Computed values

gaseous IrO, name: iridium monoxide by ωB97M-V without VV10//ωB97X-D3(BJ) (remark: not checked against measurements; a ground state's spin is unsure) -> isotropic static electronic polarizability 6.28 Å3
alpha-quartz SiO₂ [P3₂21], Oᵢ-Hᵢ, charge 0, spin 1/2, about C1 symmetry, nucleus: O with 2 Si at 1.64 to 1.68 Å, 2.08 Å from the atom with the most spin by DD-PBE0 on HSE06 geometries -> ¹⁷O isotropic hyperfine coupling constant -38.2 MHz, oxygen-17 anisotropic hyperfine constant b, defined by A∥ = a + 2b -40.0 MHz, CQ(¹⁷O) 4.12 MHz, spin density integrated over the atom's Voronoi cell 0.214 electrons
zinc-blende GaSb [F4̄3m], Al_Ga center, neutral by DFT (PBEsol) -> Al–Sb distance to the 4 nearest Sb neighbors 2.66 Å
benzotriazole adsorbed on Ru(0001), with a full layer of H in fcc hollows, coverage 0.99 per nm², intact by r2SCAN+rVV10 -> adsorbate net charge from Bader analysis 0.01 e, change in work function on adsorption (ΔΦ) -0.22 eV
zinc-blende SiC, N_C center, in its lowest form at each charge by DD-r2SCAN (remark: not checked against measurements) -> charge-state +1 relaxation volume, Fermi level pinned to the valence band edge -2.9 Å3, relaxation volume of the defect with charge +1, electron chemical potential at the CBM -3.2 Å3, slope of defect formation energy vs. (001) biaxial tensile strain, charge state +1, Fermi level at VBM 57 meV/%, ∂E_form/∂ε for [110] uniaxial loading with free lateral relaxation, tensile strain positive, charge +1, Fermi energy at the VBM 30 meV/%
gas-phase ion-pair formation e⁻ + SiF(NMe2)2 → Si(NMe2)2⁺ + F⁻ + e⁻ by B2GP-PLYP-D3(BJ)//ωB97X-D3(BJ) (remark: not checked against measurements) -> Eth (thermochemical, 0 K) 8.69 eV
p(2×2)-O/Ir(111) (0.25 ML, fcc hollow), surface Ir atom (bonded to H and 9 Ir; 1.2 Å below the adsorbate-free surface's top heavy atom) beside reacted SiH4 (split into SiH2 (on Ir and O) and 2 × H (on Ir)), coverage 0.98 per nm² by r2SCAN ΔSCF on r2SCAN+rVV10 geometries (remark: its lab check passed, but had no case like this; other products may be lower) -> binding energy Eb of the iridium 4f7/2 level with respect to the Fermi energy after calibration to one experimental line 60.13 eV, binding energy offset of the iridium 4f7/2 photoemission peak from the substrate's own peak -0.67 eV, initial-state term of ΔEB(Ir 4f7/2) relative to the substrate line -0.69 eV, relaxation contribution to the Ir 4f7/2 chemical shift with respect to the substrate peak 0.02 eV
S–Ca pair (neutral atoms, isolated), lowest electronic state found, spin-unrestricted by scalar-relativistic r2SCAN -> number of spin-up minus spin-down electrons with the atoms 1.1 Å apart 2, number of spin-up minus spin-down electrons with the atoms 1.2 Å apart 0.00, number of spin-up minus spin-down electrons with the atoms 1.3 Å apart 2, number of spin-up minus spin-down electrons with the atoms 1.4 Å apart 2, number of spin-up minus spin-down electrons with the atoms 1.5 Å apart 0.00, number of spin-up minus spin-down electrons with the atoms 1.6 Å apart 0.00
AlH2(EtCp) adsorbed on Al-terminated RuAl(100) by detailed balance with unit sticking on rev-vdW-DF2 (remark: this method missed its lab check on binding energies) -> lg(k_des/s⁻¹) at T = 200 °C -8.3, lg(k_des/s⁻¹) at T = 300 °C -3.6, lg(k_des/s⁻¹) at T = 400 °C -0.3
monoclinic ZrO₂ [P2₁/c], Hᵢ center, in the lowest form on its migration path by DFT (PBEsol) (remark: a rival form or path lies close; not checked against measurements) -> min eig(Pij), elastic dipole tensor, q = +1, EF − E_VBM = 0 (positive for expansion) -2.7 eV, median eigenvalue of Pij for q = +1 and EF = Ev (positive = lattice expansion) -0.2 eV, largest elastic dipole eigenvalue at charge +1, Fermi energy at the valence-band maximum (positive if the lattice expands) 4.3 eV
monoclinic HfO₂ [P2₁/c], Fᵢ-F_O, charge -1, spin 1/2, on the O site with 3 Hf at a mean 2.08 Å, about C1 symmetry, nucleus: Hf with 7 O at 2.05 to 2.26 Å, 3.42 Å from the atom with the most spin by PBEsol on HSE06 geometries -> spin density integrated over the atom's Voronoi cell 0.021 electrons
Mo(110), with half a layer of O in threefold hollows (2×1), Cl atom (in Cl3Hf; bonded to Hf, and to Mo of the surface) of the adsorbed product of the step HfCl4 → HfCl3* + Cl*, coverage 0.89 per nm² by r2SCAN ΔSCF on r2SCAN+rVV10 geometries (remark: not checked against measurements; the product may have lower forms) -> Cl 2p3/2 XPS chemical shift referenced to Cl bonded to Hf in the free HfCl₄ molecule after addition of the adsorbate-free surface's work function -1.90 eV, Cl 2p3/2 CLS in the initial-state approximation, relative to Cl bonded to Hf in gas-phase HfCl₄, after addition of the adsorbate-free slab's work function 0.55 eV, electronic relaxation part of the work-function-corrected chlorine 2p3/2 XPS shift vs. Cl attached to Hf in HfCl₄ vapour (Φ of the adsorbate-free surface added) -2.45 eV